Simulation summary

Within ωB97M-V/SMD//B3LYP-D4, the first intermediate (IM1) of the aqueous Ga(OH)₂(H₂O)-PH₂ + H₃PO₄ reaction (Ga–P cleavage, GaP cluster model) (4 further explicit waters, etchant at 1 mol/L, a path on which the metal first binds the new group; at this point: with the bond whole and a new group other than water on the metal) is found to have a Wiberg index of the scissile Ga–P bond to the leaving group of 0.97, a q_IAO(central Ga) of 1.10 e and an IAO partial charge of the leaving phosphorus atom of -0.20 e.